DFT results

When a C atom (bonded to H and 3 F) of intact adsorbed CHF3 on bare (001) surface of monoclinic HfO2 (at a coverage of 0.95/nm²) is calculated with PBEsol ΔSCF on r2SCAN+rVV10 geometries (remark: not checked against measurements; the surface is metastable, as it has a lower form; a bond of the surface opens; less sure, as electrons probably drifted into a level that the hole pulls down), the ΔE_b(C 1s) relative to the C site with bonds to H and 3 F in an isolated CHF3 molecule is -0.09 eV. We ran HSE06 ΔSCF on r2SCAN+rVV10 geometries on a C atom (in C8H23HfN4; bonded to 3 H and N; C-N 1.47 Å; one of 2 alike) of the adsorbed product of the step O-Hf(NEtMe)3* + Me2NNH2 → O-Hf(NEtMe)2(NHNMe2)* + HNEtMe (earlier: Hf(NEtMe)4 binds at O-H and loses NEtMe as HNEtMe) on α-cristobalite SiO2(101) with 4.9 single silanols per nm² (coverage 0.61 per nm²) (remark: not checked against measurements; the product may have lower forms) and found that its core-level C 1s binding-energy shift (relative to C bonded to 3 H and N in gaseous Me2NNH2, a mean over 2 such atoms) is -0.14 eV.